DFT results

According to r²SCAN, Nd5Ge3C (P-31m) has a density of 6.75 g cm⁻³ and a density of states at the Fermi level of 0.592 per eV per atom.
At the r²SCAN+rVV10 level, Mo8Cr (I4/mmm) shows a formation energy per atom of 0.06 eV/atom.
At the r²SCAN level, the (102) facet of GdPd2Si2 (I4/mmm) shows an electron work function of 3.71 eV.
According to r²SCAN, the (310) facet of AuPN2 (I-42d) has a surface energy per unit area of 0.82 J/m².